Calculated properties

formula & symmetry & theory & V/N [Å³/atom] \\
\hline
ordered PbGe$_{0.6}$Si$_{0.4}$ & R3m, No. 160 & HSE06 & 28.5 \\
As1 F5 Na2 & I4mm, No. 107 & SCAN+rVV10 & 12.7 \\
ordered Ge$_{0.25}$Sn$_{0.75}$O & Amm2, No. 38 & LDA & 15.9 \\
calcium zinc oxysulfide & P6$_3$mc, No. 186 & SCAN+rVV10 & 17.1 \\